First-principles data

N on O's site with added H near the interface of amorphous Al2O3 on amorphous In3GaZn2O8, 0.1 Å into the amorphous In3GaZn2O8 from interface 1; r²SCAN (remark: one site in one model; not checked against measurements); H dissociation energy to interstitial H 5.3 Å into a-In3GaZn2O8, EF at the CBM of a-In3GaZn2O8: 0.26 eV